Simulation summary

crystal, space group, theory, result
TiFeCo2, P4/mmm, r²SCAN, imaginary dielectric function ε_2 (interband only) at 0.5 eV 31; imaginary dielectric function ε_2 (interband only) at 0.75 eV 34; imaginary dielectric function ε_2 (interband only) at 1 eV 20; imaginary dielectric function ε_2 (interband only) at 1.25 eV 18; imaginary dielectric function ε_2 (interband only) at 1.5 eV 20; imaginary dielectric function ε_2 (interband only) at 2 eV 28
cubic Cu-In-Al compound Cu4InAl, F-43m, r²SCAN, imaginary dielectric function ε_2 (interband only) at 0.5 eV 44; imaginary dielectric function ε_2 (interband only) at 0.75 eV 23; imaginary dielectric function ε_2 (interband only) at 1 eV 18; imaginary dielectric function ε_2 (interband only) at 1.25 eV 27; imaginary dielectric function ε_2 (interband only) at 1.5 eV 64; imaginary dielectric function ε_2 (interband only) at 2 eV 28
orthorhombic bismuth scandium tungsten oxide (BiSc2WO8), Cmmm, r²SCAN, imaginary dielectric function ε_2 (interband only) at 0.5 eV 0.00; imaginary dielectric function ε_2 (interband only) at 0.75 eV 0.00; imaginary dielectric function ε_2 (interband only) at 1 eV 0.00; imaginary dielectric function ε_2 (interband only) at 1.25 eV 0.01; imaginary dielectric function ε_2 (interband only) at 1.5 eV 0.05; imaginary dielectric function ε_2 (interband only) at 2 eV 0.68
cubic Rh-Cu-Zn-Ga compound RhCuZnGa, F-43m, r²SCAN, imaginary dielectric function ε_2 (interband only) at 0.5 eV 33; imaginary dielectric function ε_2 (interband only) at 0.75 eV 17; imaginary dielectric function ε_2 (interband only) at 1 eV 6.2; imaginary dielectric function ε_2 (interband only) at 1.25 eV 2.9; imaginary dielectric function ε_2 (interband only) at 1.5 eV 2.6; imaginary dielectric function ε_2 (interband only) at 2 eV 6.1
cubic scandium cobalt ruthenium silicide (ScCoRuSi), F-43m, r²SCAN, imaginary dielectric function ε_2 (interband only) at 3 eV 19; imaginary dielectric function ε_2 (interband only) at 5 eV 17
hexagonal Ti4PN3, P63/mmc, r²SCAN, imaginary dielectric function ε_2 (interband only) at 0.5 eV 102; imaginary dielectric function ε_2 (interband only) at 0.75 eV 66; imaginary dielectric function ε_2 (interband only) at 1 eV 63; imaginary dielectric function ε_2 (interband only) at 1.25 eV 42; imaginary dielectric function ε_2 (interband only) at 1.5 eV 40; imaginary dielectric function ε_2 (interband only) at 2 eV 14
SrNiSi, P21/c, r²SCAN, imaginary dielectric function ε_2 (interband only) at 0.5 eV 40; imaginary dielectric function ε_2 (interband only) at 0.75 eV 33; imaginary dielectric function ε_2 (interband only) at 1 eV 30; imaginary dielectric function ε_2 (interband only) at 1.25 eV 21; imaginary dielectric function ε_2 (interband only) at 1.5 eV 18; imaginary dielectric function ε_2 (interband only) at 2 eV 12
orthorhombic niobium ruthenium antimonide (Nb5Ru6Sb), Immm, r²SCAN, imaginary dielectric function ε_2 (interband only) at 0.5 eV 46; imaginary dielectric function ε_2 (interband only) at 0.75 eV 38; imaginary dielectric function ε_2 (interband only) at 1 eV 37; imaginary dielectric function ε_2 (interband only) at 1.25 eV 36; imaginary dielectric function ε_2 (interband only) at 1.5 eV 37; imaginary dielectric function ε_2 (interband only) at 2 eV 36
orthorhombic Ca-Zn-Ga compound Ca3Zn3Ga2, Cmcm, r²SCAN, imaginary dielectric function ε_2 (interband only) at 3 eV 8.4; imaginary dielectric function ε_2 (interband only) at 5 eV 4.6
Hf4CuGe4, C2/m, r²SCAN, imaginary dielectric function ε_2 (interband only) at 3 eV 14; imaginary dielectric function ε_2 (interband only) at 5 eV 13
LaY4Se5, C2/m, r²SCAN, imaginary dielectric function ε_2 (interband only) at 0.5 eV 32; imaginary dielectric function ε_2 (interband only) at 0.75 eV 8.9; imaginary dielectric function ε_2 (interband only) at 1 eV 4.4; imaginary dielectric function ε_2 (interband only) at 1.25 eV 3.0; imaginary dielectric function ε_2 (interband only) at 1.5 eV 2.4; imaginary dielectric function ε_2 (interband only) at 2 eV 2.4
Ca2AgGe, Fm-3m, r²SCAN, imaginary dielectric function ε_2 (interband only) at 0.5 eV 2.4; imaginary dielectric function ε_2 (interband only) at 0.75 eV 20; imaginary dielectric function ε_2 (interband only) at 1 eV 24; imaginary dielectric function ε_2 (interband only) at 1.25 eV 11; imaginary dielectric function ε_2 (interband only) at 1.5 eV 16; imaginary dielectric function ε_2 (interband only) at 2 eV 20
hexagonal scandium iridium germanide (ScIrGe), P-62m, r²SCAN, imaginary dielectric function ε_2 (interband only) at 3 eV 16; imaginary dielectric function ε_2 (interband only) at 5 eV 9.9
Sc3CuAl3Sn2, P-62m, r²SCAN, imaginary dielectric function ε_2 (interband only) at 0.5 eV 22; imaginary dielectric function ε_2 (interband only) at 0.75 eV 15; imaginary dielectric function ε_2 (interband only) at 1 eV 27; imaginary dielectric function ε_2 (interband only) at 1.25 eV 25; imaginary dielectric function ε_2 (interband only) at 1.5 eV 27; imaginary dielectric function ε_2 (interband only) at 2 eV 24
La3Ag5Zn6, Immm, r²SCAN, imaginary dielectric function ε_2 (interband only) at 0.5 eV 96; imaginary dielectric function ε_2 (interband only) at 0.75 eV 72; imaginary dielectric function ε_2 (interband only) at 1 eV 46; imaginary dielectric function ε_2 (interband only) at 1.25 eV 34; imaginary dielectric function ε_2 (interband only) at 1.5 eV 24; imaginary dielectric function ε_2 (interband only) at 2 eV 16
tetragonal Y-Ag compound YAg8, I4/mmm, r²SCAN, imaginary dielectric function ε_2 (interband only) at 0.5 eV 126; imaginary dielectric function ε_2 (interband only) at 0.75 eV 56; imaginary dielectric function ε_2 (interband only) at 1 eV 45; imaginary dielectric function ε_2 (interband only) at 1.25 eV 24; imaginary dielectric function ε_2 (interband only) at 1.5 eV 14; imaginary dielectric function ε_2 (interband only) at 2 eV 7.3